Simulation summary

Compound & System & Theory & Remark & net AIM charge on the molecule [e] & Molecular bond length [angstrom] & Maximum atomic displacement of the glass [angstrom] & ΔE_strain of the amorphous host [eV] \\
\hline
densified amorphous SiO2 network & one Cl2 molecule, at the transition state in the bottleneck of one simulation cell, within a ring of 9 Si and 9 O, centered 1.96 Å from the nearest atom of the unperturbed glass, shortest contact Cl···O 2.59 Å & r²SCAN+rVV10 & the glass is a bond-switching model; for the intact gas, which may also react with the glass & 0.01 & 1.966 & 0.68 & 1.36 \\